WCo2 in Fd-3m by r2SCAN+rVV10 → net magnetic moment μ 1.28 μB per atom
CaCoAgGe2 in F222 by DFT-LDA → net magnetic moment μ 0.14 μB per atom